(010)-oriented KB4CN3 surface [Pmm2] by r²SCAN (remark: may be polar) => surface energy γ 0.57 J/m²
(001)-oriented SrSc3InO2 surface [P4/nmm] by r²SCAN => surface energy γ 0.37 J/m²
Na5Li(C2O4)3 [P1] by r2SCAN+rVV10 => mean atomic volume 11.1 Å^3/atom
Sc2InN [P63/mmc] by r²SCAN => mean atomic volume 17.1 Å^3/atom
(0001)-oriented Pt2In3 surface [P-3m1] by r²SCAN => work function 4.14 eV
spinel cadmium gallium oxide [Fd-3m] by r²SCAN => heat of formation -1.86 eV per atom [experimental value: formation enthalpy -1355 kJ/mol (298 K)]
WIrSi [Pnma] by r²SCAN => mean atomic volume 14.1 Å^3/atom
Zn15Ti16RuO48 [R3] by r2SCANh => mean atomic volume 10.2 Å^3/atom
Tl2Ho5In(AsO4)8 [Pmm2] by r2SCAN+rVV10 => mean atomic volume 12.7 Å^3/atom
Ta4InGaSnC2 [P3m1] by r²SCAN => density 12.10 g/cm3, cohesion energy 6.61 eV per atom, DOS at the Fermi level 0.402 per eV per atom
NaSbO2(OH)2 [P21/c] by r2SCAN+rVV10 => mean atomic volume 10.0 Å^3/atom
double perovskite Sr2CdTeO6 by r²SCAN => heat of formation -2.17 eV per atom